the transition state in the aqueous oxidation of the Ge-Si bond of GeH(SiH3)(OH)-SiH3 (a cluster model of SiGe) by H2SO5 (3 further explicit waters, etchant at 1 mol/L, its parts already together, one-step oxidation; at this point: Ge-O forms, Si-O forms, Ge-Si breaks, O-O breaks and 3 H transfers) was studied in ωB97M-V/SMD//B3LYP-D4, where its Ge–Si(leaving group) Wiberg bond index equals 0.74, its central Ge atomic charge (IAO) equals 0.39 e, its IAO charge on the leaving Si equals 0.67 e and its Wiberg bond index of the forming Ge–O bond equals 0.14.